Computed values

Fe6N in P-31m
functional: r²SCAN
magnetic moment per atom: 2.36 μB/atom

IrCoFe6Ti8 in I4/mmm
functional: r2SCAN+rVV10
remark: doubtful
magnetic moment per atom: 0.13 μB/atom

U2NiZnSn2 in P-6m2
functional: SOGGA11
magnetic moment per atom: 0.00 μB/atom

ZnMn2CrO6 in R3, +0.75% biaxial strain in the (0001) plane
functional: PBEsol
magnetic moment per atom: 0.40 μB/atom

Ag2RhSrF8 in I-4m2, at 2 gigapascals
functional: PBEsol
magnetic moment per atom: 0.08 μB/atom

CoNi3 in P6_3/mmc, +2.4% biaxial (0001) strain at constant perpendicular cell length
functional: PBEsol
magnetic moment per atom: 0.93 μB/atom
experiment: unstrained CoNi3 (Fm-3m): saturation moment per atom = 0.9 μB (extrapolated to 0 K and infinite field, magnetic induction)

HfTaTi2O8 in C2/m, on the lattice of HfTaNb2O8
functional: PBEsol
magnetic moment per atom: 0.08 μB/atom

IrSi4O10 in P4/ncc
functional: r2SCAN+D3(BJ)
magnetic moment per atom: 0.20 μB/atom

Cu3Pt2Co2 in C2/m, +1.5% equibiaxial strain in (001)
functional: HSE03
magnetic moment per atom: 0.69 μB/atom

SnCoF6 in I4/m, ↑↓↑↓ spin stacking of (101) planes
functional: HISS
magnetic moment per atom: 0.00 μB/atom

Fe5Ta4Ti in P4/mmm
functional: PBEsol+SOC
magnetic moment per atom: 0.28 μB/atom

Mn2N in P-31m, ↑↑↓
functional: WC
magnetic moment per atom: 0.45 μB/atom

PtCoFe in P6_3/mmc, at 3 gigapascals
functional: PBEsol
magnetic moment per atom: 1.61 μB/atom

VBa2O3H in Immm
functional: r2SCAN+rVV10
magnetic moment per atom: 0.00 μB/atom

CoNi3Mn in I4mm
functional: HSE06
magnetic moment per atom: 1.74 μB/atom

Mn8Zn3NiO16 in P-4m2
functional: r²SCAN
magnetic moment per atom: 0.07 μB/atom

MgFeRh4Al2 in P4/mmm
functional: r²SCAN
magnetic moment per atom: 0.56 μB/atom

CrCaF5 in Immm
functional: SCAN+rVV10
magnetic moment per atom: 0.00 μB/atom

Co3CuAl3 in R3m, +3% uniaxial strain along [0001], other dimensions held
functional: r²SCAN
magnetic moment per atom: 0.67 μB/atom

WRu in Pm-3m, on the lattice of TiRu
functional: SCAN
magnetic moment per atom: 0.39 μB/atom

V3CaO6 in R3m
functional: PBE+U
magnetic moment per atom: 0.50 μB/atom

RuK2I6 in Fm-3m
functional: HSE06
magnetic moment per atom: 0.22 μB/atom

In2VF6 in C2/m, spins alternating (110) planes
functional: BEEF-vdW
magnetic moment per atom: 0.00 μB/atom

PdMnLaSb2 in P4/nmm
functional: vdW-DF2
magnetic moment per atom: 0.69 μB/atom

Pt2NdSiGe in I4mm
functional: r²SCAN
remark: doubtful: the cell isn't fully relaxed
magnetic moment per atom: 0.70 μB/atom

NiRh6Mg in C2/m
functional: OFR2
magnetic moment per atom: 0.14 μB/atom

PtCo3 in P-6m2
functional: r2SCAN+rVV10
magnetic moment per atom: 1.46 μB/atom

MoBaSe3 in P6_3/mmc, at 1 gigapascals
functional: PBEsol
magnetic moment per atom: 0.26 μB/atom

SnNi2Co in P4/mmm
functional: LDA
magnetic moment per atom: 0.22 μB/atom

Pb2ZnOsO6 in I4/m
functional: WC
magnetic moment per atom: 0.14 μB/atom

MnBa2P2O8 in C2/m, +1.6% biaxial (001) strain at constant perpendicular cell length
functional: HISS
magnetic moment per atom: 0.38 μB/atom

U2Ni3Al in P63/mmc, +2.4% uniaxial strain along [11-20]
functional: r²SCAN
magnetic moment per atom: 0.56 μB/atom